{"formula": "Bi2Cd", "sg": "I4_122", "case": "gallium substitutional on cadmium, site fraction 1/8", "xc": "PET-OMat-S (machine-learned potential)", "substitution energy [eV]": 0.06}